CaAgCuSi2 (F222) / r2SCAN / density of states within about 0.4 eV of the Fermi level 0.302 states/eV per atom